Simulation summary

## tetragonal Al$_3$Ti (I4/mmm), Pd incorporated on the Ti sublattice, element-rich limits at μ$_i$ = μ$_i$(pure element) or where a vacancy formation energy reaches zero, other compounds neglected
RPBE on r2SCAN geometries results
remark: not checked against measurements
solution energy (Ti-rich, Pd from bulk Pd): 0.28 eV
solution energy (Al-rich, Pd from bulk Pd): -1.27 eV

## bond cleavage in Ti(C$_6$H$_6$)$_2$* to yield Ti(C$_6$H$_6$)* and C$_6$H$_6$* on the Si-terminated TiSi(210) slab (bulk cell with b < c < a)
r2SCAN+rVV10//rev-vdW-DF2 results
remark: the same calculation in rev-vdW-DF2 missed its lab check; DFT didn't follow the whole path
activation barrier from the adsorbed reactant: 0.60 eV
energy of the transition state relative to the gas-phase reactant: -0.49 eV

## hcp-Ru STGB (10$\bar{1}$3)[1$\bar{2}$10] with H solute, 1 solute atom per 0.67 nm²
DFT-PBEsol results
remark: only its sign in r2SCAN was checked against measurements
Rice-Wang change in the work of separation per solute atom (negative if embrittling) (solute at its most stable site on either fracture surface): -0.58 eV

## corundum (Al$_2$O$_3$), Mg incorporated on the Al sublattice paired with a H interstitial defect, charge +1, spin 1/2, about C1 symmetry, nucleus: O with 4 Al at 1.87 to 2.03 Å, 2.46 Å from the atom with the most spin
hybrid DFT (HSE06) results
remark: this charge is never the stable one
net p spin on the atom (in its PAW sphere): 0.113 electrons

## hydroxyl-covered monoclinic HfO$_2$($\bar{1}$11) with OH densities of 2.3 nm⁻² (terminal) and 2.3 nm⁻² (bridging), Cl atom (in Cl5Si2; bonded to Si, and to Hf of the surface; one of 2 alike) of the adsorbed product of the step O-H* + Si2Cl6 → O-Si(SiCl3)Cl2* + HCl (SiCl3 = trichlorosilyl), surface concentration Γ = 0.76 nm⁻²
HSE06 ΔSCF on r2SCAN+rVV10 geometries results
remark: not checked against measurements; the product may have lower forms
core-level Cl 2p3/2 binding-energy shift (relative to Cl bonded to Si in gaseous Si2Cl6): -2.42 eV

## solid Sn3(Me)6S3, molecular solid, SG P43212, 4 f.u./primitive cell
rev-vdW-DF2 results
mean Sn-S bond length: 2.463 Å
mean Sn-C bond length: 2.162 Å
shortest intermolecular S-H contact: 2.75 Å
shortest intermolecular H-H contact: 2.16 Å
shortest intermolecular S-C contact: 3.45 Å
shortest intermolecular Sn-S contact: 3.39 Å

## tBuSH adsorbed on bare Cu(111), adsorbed as the whole molecule, 1.14 per square nanometre
rev-vdW-DF2 results
remark: the same calculation in r2SCAN+rVV10 missed its lab check
adsorption energy (negative if bound): -0.83 eV

## one Rh atom on an ideal, vacancy-free GaS ML membrane (freestanding)
HSE06+rVV10 on r2SCAN+rVV10 geometries results
remark: not checked against measurements; may not be converged; a trap on the path costs more to leave
barrier to pass through the sheet from where it lands: 0.34 eV

## slab model of the tetragonal Hf$_{0.5}$Zr$_{0.5}$O$_2$ (100) surface (P42/nmc, free-standing, 8 cation layers), cations ordered in alternating Hf and Zr planes, 3 H$_2$O added to each face of the 37 Å² surface cell, Miller indices for a 3.6 × 3.6 × 5.2 Å cell
LDA on r2SCAN+rVV10 geometries results
remark: not checked against measurements
energy of the crystal that it was cut from relative to the bulk monoclinic (P21/c) phase: 84.5 meV per cation

## neutral F atom interacting with a neutral La atom in vacuum, lowest electronic state found, positive when La carries the partial positive charge
scalar-relativistic r2SCAN results
dipole moment (1.2 Å apart): -1.95 D
dipole moment (1.3 Å apart): -2.16 D
dipole moment (1.4 Å apart): -1.95 D
dipole moment (1.5 Å apart): -1.48 D
dipole moment (1.6 Å apart): -0.85 D

## the gas-phase ion-pair formation e⁻ + Si(NH2)(NMe2)2 → Si(NH2)(NMe2)⁺ + NMe2⁻ + e⁻
r2SCAN-D4//ωB97X-D3(BJ) results
remark: not checked against measurements
thermochemical threshold energy at 0 K: 9.13 eV

## single Pt atom on free-standing graphene with a six-atom vacancy (one ring removed) whose 6 edge atoms are each terminated by one F, saddle-point geometry for through-sheet diffusion
r2SCAN+rVV10 results
distance from the sheet's mid-plane: 1.57 Å
Bader charge of Pt: 0.28 e
Hirshfeld moment of Pt: 0.00 μB
net spin moment: 0 μB
shortest Pt-C distance: 1.95 Å
deformation energy of the sheet: 3.10 eV

## neutral He atom interacting with a neutral S atom in vacuum, lowest state found, referenced to the free atoms
scalar-relativistic PBE0 results
remark: not checked against measurements
interaction energy (2 Å apart): 0.529 eV
interaction energy (2.2 Å apart): 0.261 eV
interaction energy (2.4 Å apart): 0.124 eV
interaction energy (2.6 Å apart): 0.056 eV
interaction energy (2.8 Å apart): 0.023 eV

## crystalline InGaZnO$_4$ (R3m) at a substitutional Ti doping level of 1.4×10²¹/cm³ (Ga-site fraction 11.1%), crystal with separate Ga and Zn layers, neutral dopants in a periodic supercell, undoped r2SCAN lattice parameters, without SOC
HSE06 on r2SCAN geometries results
remark: not checked against measurements
Fermi level above the conduction band edge (undoped host with as many electrons in jellium): 1.374 eV

## gaseous Mo(PF3)3, name: tris(trifluorophosphine)molybdenum
binary-encounter-Bethe (BEB) theory on Hartree-Fock orbitals with an ωB97M-V threshold results
remark: not checked against measurements; Hartree-Fock's electronic state may differ from DFT's
peak total electron-impact ionization cross section: 20.3 Å²
electron energy at the peak of the ionization cross section: 103 eV

## amorphous SiOCN (hydrogen content 11 at.%, cell composition Si$_{40}$O$_{40}$N$_{18}$C$_{10}$H$_{14}$), one CO molecule, most favorable site in one cell, center to nearest glass atom 3.15 Å before insertion, shortest contact after insertion 2.95 Å for O–H
r2SCAN+rVV10 results
remark: not checked against measurements; the glass is a bond-switching model; for the intact gas, which may also react with the glass
solution energy (from the free gas, negative if bound): -0.38 eV
zero-point correction to the solution energy: 0.02 eV

## an interstitial N2 molecule in amorphous In-Ga-Zn oxide (In:Ga:Zn = 3:2:1), at a site beside a void where it rests at charge 0 as an N2 molecule, with N bonded to no metal, and N bonded to no metal, Fermi level at the conduction band minimum, against N2 gas
HISS results
remark: a learned potential made the glass; not checked against measurements; without dispersion; one site in one model
formation energy (charge 0): 0.51 eV

## amorphous InGaZnO$_4$, O atom (neighbours Zn at 1.87 Å (which has 4 O), Zn at 1.92 Å (4 O), Zn at 1.94 Å (4 O), Zn at 2.14 Å (5 O); 2.47 Å from the defect) at interstitial H (charge -1; as H on metal; nearest metals Zn at 1.7 Å, Zn at 1.7 Å, Zn at 2.6 Å, Zn at 2.8 Å and Zn at 3.3 Å)
DFT (r2SCAN) results
remark: such values missed their lab check; a learned potential made the glass; usually not the lowest form at this charge; includes a lasting rearrangement of the glass
quadrupole coupling C_Q of ¹⁷O: 2.89 MHz
field-gradient asymmetry η: 0.23

## the gas-phase dissociative ionization e⁻ + RuCl(OH) → Ru(OH)⁺ + Cl + 2 e⁻
CCSD(T)//ωB97X-D3(BJ) results
remark: not checked against measurements
thermochemical threshold energy at 0 K: 11.90 eV

## α-Si$_3$N$_4$, Ir incorporated on the Si sublattice, 6c site, 4-fold coordinated by nitrogen, average site–N distance 1.74 Å
hybrid DFT (HSE06) results
distance from the Ir atom to its nearest neighbour, N (charge +1): 1.83 Å
displacement of the Ir atom from the lattice site (charge +1): 0.34 Å
distance from the Ir atom to its nearest neighbour, N (charge 0): 1.86 Å
displacement of the Ir atom from the lattice site (charge 0): 0.36 Å
distance from the Ir atom to its nearest neighbour, N (charge -1): 1.87 Å
displacement of the Ir atom from the lattice site (charge -1): 0.42 Å

## neutral Os atom interacting with a neutral Pt atom in vacuum, lowest state found, referenced to the free atoms
scalar-relativistic r2SCAN results
remark: not checked against measurements; lacks spin-orbit coupling, which matters here
interaction energy (1.1 Å apart): 188.5 eV
interaction energy (1.2 Å apart): 114.8 eV
interaction energy (1.3 Å apart): 69.17 eV
interaction energy (1.4 Å apart): 41.00 eV
interaction energy (1.5 Å apart): 23.60 eV
interaction energy (1.6 Å apart): 12.89 eV

## *HCHO → *CH$_2$ + *O over Rh(111)
r2SCAN+rVV10//rev-vdW-DF2 results
remark: the same calculation in rev-vdW-DF2 missed its lab check; the slab's lower magnetic state isn't used
activation barrier from the adsorbed reactant: 1.14 eV
energy of the transition state relative to the gas-phase reactant: -0.25 eV

## fluorinated bixbyite In$_2$O$_3$(111), F areal density 3.4 × 10¹⁴ cm⁻², reaction In* + 3 F* + 3 H2(g) → In vacancy + InH3(g) + 3 HF(g) at a top In atom (originally bonded to 3 O and 3 F), lateral cell area of 1.78 nm²
rev-vdW-DF2//r2SCAN+rVV10 results
remark: r2SCAN+rVV10 missed its lab check on which materials etch
overall reaction energy per atom removed: 6.80 eV

## B_Ti in C49-TiSi$_2$(021) (Si termination, site depth 4.2 Å), axes a < c < b, B relaxes off the site
r2SCAN+rVV10 on rescaled rev-vdW-DF2 geometries results
remark: the same calculation in rev-vdW-DF2 missed its lab check on pure metals; the real surface would probably be partly covered by its own adatoms; metastable, as a structure with a displaced host atom lies lower
substitution energy (B taken from gaseous BH3 minus 3/2 H2, Ti returned to solid Ti): 3.67 eV

## α-cristobalite SiO2(101) with 4.9 single silanols per nm², Cl atom (in BCl2; bonded to B; one of 2 alike) of the adsorbed product of the step O-H* + BCl3 → O-BCl2* + HCl, coverage 0.61 per nm²
r2SCAN ΔSCF on r2SCAN+rVV10 geometries results
remark: its lab check passed, but had no case like this; the product may have lower forms
core-level Cl 2p3/2 binding energy (from the vacuum level of the adsorbate-free surface, calibrated to one measured line): 205.93 eV

## MoOCl⁻ + NH$_2$ channel of dissociative attachment to MoOCl(NH$_2$) in the gas phase
B2GP-PLYP-D3(BJ)//ωB97X-D3(BJ) results
remark: not checked against measurements; a ground state's spin is unsure
thermochemical threshold energy at 0 K: 2.29 eV

## interstitial H near the interface of amorphous Al2O3 on amorphous In3GaZn2O8, 5.8 Å into the amorphous Al2O3 from interface 1, bonded to 1 O at charge +1, bonded to 2 Al at charge -1
hybrid DFT (HSE06) results
remark: one site in one model; one charge is only metastable; its depth differs with its charge; this method missed its lab check; includes rebonding
mass-weighted displacement ΔQ between the charge states (+1/0): 6.7 amu^½ Å

## single P-for-Al substitution 4.1 Å under the mixed Al–Co termination of CoAl(110)
rev-vdW-DF2 results
height of P above the clean surface's top atoms: -4.14 Å
displacement of P from the lattice site: 0.01 Å
distance from P to the nearest Co: 2.30 Å
Bader charge of P: -0.44 e
largest displacement of a host atom: 0.14 Å

## antiparallel BL PtSe$_2$ in the AbC AcB → AbC BaC sliding transition, under -2% biaxial strain, stacking listed bottom to top, anions in uppercase
r2SCAN+rVV10 results
remark: this method missed its lab check
width of a shear domain wall (Frenkel-Kontorova model): 3.28 nm

## amorphous ternary oxide containing gallium and zinc in a mole ratio of 1 to 2, Ga atom (neighbours O at 1.86, 1.88 and 1.94 Å; nearest metal Zn at 3.17 Å; 1.72 Å from the defect) with the most spin in its sphere at an O vacancy (charge +1; the missing O was bonded to 2 Ga and 2 Zn; nearest metals Ga at 1.7 Å, Zn at 2.4 Å, Zn at 2.7 Å, Ga at 2.9 Å and Zn at 3.3 Å)
LAK on r2SCAN geometries results
remark: not checked against measurements; a learned potential made the glass; it may ionize in a larger cell; the isotropic part lacks core polarization; this form is never the stable one in HSE06
isotropic ⁶⁹Ga hyperfine coupling: 3832 MHz
principal ⁶⁹Ga hyperfine value (smallest in size): 3753 MHz
principal ⁶⁹Ga hyperfine value (middle in size): 3755 MHz
principal ⁶⁹Ga hyperfine value (largest in size): 3987 MHz

## clean W(110), ordered monolayer of the alcohol C4H10O (R-OH → RO* + ½ H2, R = butyl), areal density 3.54 nm⁻², 1-molecule supercell
rev-vdW-DF2 results
remark: this kind of calculation missed its lab check; such tilts were far too large
tilt of the tails from the surface normal: 66 degrees

## an isolated pair of neutral Hg and Bi atoms, lowest electronic state found, relative to the separate atoms
scalar-relativistic r2SCAN results
remark: not checked against measurements
interaction energy (1 Å apart): 429.6 eV
interaction energy (1.1 Å apart): 276.5 eV